First-principles data

B33 ZrNi (Cmcm) by r2SCAN+rVV10 → magnetic moment per atom 0.0 Bohr magnetons per atom